Ba3Zn2Ga in C2/c; DFT (r2SCAN); compression modulus: 25 GPa
Ti2CBi in P63/mmc; DFT (r2SCAN); compression modulus: 124 GPa
Zr15InSi16 in Cm; DFT (r2SCAN); compression modulus: 142 GPa
rhombohedral BaLa$_2$Ru in R$\bar{3}$m, No. 166; DFT (r2SCAN); compression modulus: 21 GPa
CaMgF4 in C2/c; DFT (r2SCAN); compression modulus: 85 GPa
orthorhombic Ag$_2$SiSe$_3$ in Cmc2$_1$, No. 36; r2SCAN+rVV10; compression modulus: 47 GPa
Ba3AlP3 in Cmce; r2SCAN+rVV10; compression modulus: 45 GPa
orthorhombic Ta$_4$BeB$_3$ in Pmm2, No. 25; DFT (r2SCAN); compression modulus: 275 GPa